H-terminated Si(100)-(2×1), one H per dimer atom, etch step H2O2(g) → H2O (near the surface, with no covalent bond to it) + O (on its neighbour Si and a further Si), with the surface's Si-Si parted (the first reaction of H2O2 near the Ge-Si back bond of (*Si)2(*SiH)GeH; Ge in place of the reacting Si atom), surface area of 1.18 nm² per cell; transition-state theory on RPBE//r²SCAN+rVV10 (remark: r2SCAN+rVV10 missed its lab check on barriers; another bond may react more easily); log10 of the rate per vacant site in s⁻¹ for barrier crossing from the gas phase, 1 Torr and 25 °C: -14.8; log10 of the rate per vacant site in s⁻¹ for barrier crossing from the gas phase, 1 Torr and 250 °C: -7.5; log10 of the rate per vacant site in s⁻¹ for barrier crossing from the gas phase, 1 Torr and 600 °C: -3.4